First-principles data

r2SCAN predicts that Sc₆GeC₂S₃ (C2/m) has an electronic density of states at the Fermi level N(E_F) of 0.12 per eV per atom.

r2SCAN gives Hf₃Rh₄Ge₂Si₂ (Immm) an electronic density of states at the Fermi level N(E_F) of 0.43 per eV per atom.

r2SCAN+U predicts that K3Ag2PuBr9 (C2/m) has an electronic density of states at the Fermi level N(E_F) of 0.39 per eV per atom.

r2SCAN predicts that AuSnIrSe₃ (Cmcm) has an electronic density of states at the Fermi level N(E_F) of 0.42 per eV per atom.